Crystal	Space group	Case	Method	Remark	Result
HfMoFe4	F-43m	Sc_Hf defect, on 1 of 4 sublattice sites	HISS	-	electronic density of states near the Fermi level (within about 0.4 eV) 0.270 states/eV per atom; DOS spin polarization near EF 66.20 %; largest single-site spin moment (m_max) 3.028 μB
ScPt7	Fm-3m	V_Pt× defect (next to 10 Pt and 2 Sc), Pt-rich case, periodic cell with 32 atoms	r2SCAN+D3(BJ)	-	energy of formation 1.42 eV
Nb5W4Al(101)	P4/mmm	9.5 Å thick film	PBEsol	-	E_surf 3.28 J/m^2
HfCuGe2	P4/nmm	-	r²SCAN	-	lattice parameter along the a axis 3.764 Å; c-axis lattice parameter 9.072 Å; density ρ 10.01 g cm⁻³; nearest-neighbor distance averaged over all atoms 2.593 Å; mean separation ⟨d⟩ between copper and its 8 closest neighbors 2.564 Å
Mn2IrCo2PtGa2	P-4m2	Ga_Mn× defect, 32 atoms per supercell	r2SCAN+rVV10	-	electronic density of states near the Fermi level (within about 0.4 eV) 0.407 states/eV per atom; DOS spin polarization near EF 14.37 %; net magnetic moment of the simulation cell (spin only) 34.86 μB; largest single-site spin moment (m_max) 3.575 μB
K3OBr(101)	P4/mbm	10.6 Å thick film	SCAN+rVV10	-	calculated Eg 0.82 eV
La2RhBi4	P-4m2	Si substituting for Bi (site 2 of 3), 1 in 16	PBEsol	-	ΔE_sub 1.27 eV
TiMnTe4	P-3m1	-	r2SCAN+rVV10	-	lattice parameter along the a axis 3.830 Å; c-axis lattice parameter 12.79 Å
chalcopyrite CuGaTe2	I-42d	Sb substituting for Ga, 1 in 10	r²SCAN	-	lattice parameter along the a axis 6.065 Å; c-axis lattice parameter 12.13 Å; mean dopant-site bond length (CN = 4) 2.961 Å; relative change in volume per atom 2.052 %
ordered CaFeO2Br0.5Cl0.5	Cm	-	PBEsol	-	total magnetic moment per atom 0.78 μ_B/atom
Fe4Co2PtNi9	Pmmm	-	PET-OMat-S (machine-learned potential)	-	Hill shear modulus 95.54 GPa; aggregate Young's modulus Y (VRH) 237.6 GPa; Poisson's ratio νH in the Hill approximation 0.243
ordered BeSe0.5Te0.5	I-42d	P_Te defect, on 1 of 16 sublattice sites	r²SCAN	-	lattice parameter along the a axis 5.388 Å; c-axis lattice parameter 10.78 Å; mean dopant-site bond length (CN = 4) 2.151 Å; relative change in volume per atom -1.234 %
Sc3PdAl3Si2	P-62m	-	HSE06	doubtful: it includes the strain energy of another functional's geometry	formation energy from the elements -0.89 eV per atom
Cs2CeCl6	Fm-3m	(111) surface, 12.2 Å film	PBEsol	-	ionisation energy 7.03 eV
Ni2CuSb(110)	Fm-3m	10.4 Å thick film	r²SCAN	-	nearest-neighbor distance averaged over all atoms 2.487 Å; extent of the slab's atomic coordinates along the surface normal 8.931 Å; separation of the closest pair of atoms 2.437 Å
Co2PtPd(100)	P4/nmm	5.3 Å thick film	r²SCAN	-	electron work function 4.94 eV
Zr2Ge(100)	P4/nmm	9.8 Å thick film	HSE06	-	electronic density of states near the Fermi level (within about 0.2 eV) 0.804 states/eV per atom
BaSrMgAs2	Cmc2_1	-	PET-MAD-S 1.6 (machine-learned potential)	without LO-TO splitting	top zone-centre optical mode 273 1/cm
TaCo2Ni	P4/mmm	Co_Ni× defect, 32 atoms per supercell	r²SCAN	-	electronic density of states near the Fermi level (within about 0.4 eV) 0.361 states/eV per atom; DOS spin polarization near EF -66.65 %; net magnetic moment of the simulation cell (spin only) 7.934 μB; largest single-site spin moment (m_max) 0.691 μB
Mg3Pd3Ga2(001)	Cmcm	6.5 Å thick film	HSE03	-	electron work function 4.27 eV
BaSr3O3	R3m	-	PBEsol	-	longitudinal wave velocity of the polycrystalline aggregate 3.851 km/s; polycrystalline transverse sound velocity 1.816 km/s; Debye characteristic temperature from elastic data 202.8 K
Ba2AuCuAs2(11-20)	P-6m2	4.4 Å thick film	HSE06	-	CBM depth below vacuum 1.97 eV
Rb3BiF6	R3	V_Rb× defect (site 3 of 3), 30 atoms per supercell	r²SCAN	-	net magnetic moment of the simulation cell (spin only) 1 μB; largest single-site spin moment (m_max) 0.182 μB
full-Heusler TiNi2Sn	-	Si_Sn defect, on 1 of 8 sublattice sites	r²SCAN	-	electronic density of states near the Fermi level (within about 0.4 eV) 0.604 states/eV per atom